Computed values

compound  system  theory  remark  result
a free-standing (111) film of 6 cation layers cut from monoclinic (P21/c) HfO2  bare, doped with 1 Si for Hf per 49 Å² cell, dopants in the outermost cation layer  r²SCAN+rVV10  not checked against measurements  E<sub>sol</sub> (α-cristobalite in, m-HfO<sub>2</sub> out) 0.380 eV per Si; Δ(E<sub>vac</sub>,near − E<sub>vac</sub>,far) on doping (faces near to and far from the dopants) 0.33 eV
vacuum-separated Hf<sub>0.5</sub>Zr<sub>0.5</sub>O<sub>2</sub> (001) slab containing 6 cation layers and constructed from the monoclinic structure (space group P21/c)  Hf and Zr in alternate planes, 2×1 cell, bare, doped with 1 Si for Hf per 53 Å² cell, dopants in the middle layers  r²SCAN on r²SCAN+rVV10 geometries  not checked against measurements  E<sub>sol</sub> (α-cristobalite in, m-HfO<sub>2</sub> out) 1.230 eV per Si
free-standing (101) slab of tetragonal (P42/nmc) ZrO<sub>2</sub> with 6 cation layers  hkl for a, b, c = 3.6, 3.6, 5.2 Å, (1×2) lateral supercell, no adsorbates, 1 Si_Zr in each 91 Å² surface cell, dopants mid-film  r²SCAN on r²SCAN+rVV10 geometries  not checked against measurements  E<sub>sol</sub> (α-cristobalite in, m-ZrO<sub>2</sub> out) 0.918 eV per Si; unsigned change in vacuum-level step relative to the undoped film 0.02 eV